First-principles data

LiPbIrH6 (F-43m); GGA-PBEsol; V/N: 10 Å³ per atom
KRhSe2 (R3m), +1.5% biaxial strain in the (0001) plane; HSE06 hybrid DFT; V/N: 23 Å³ per atom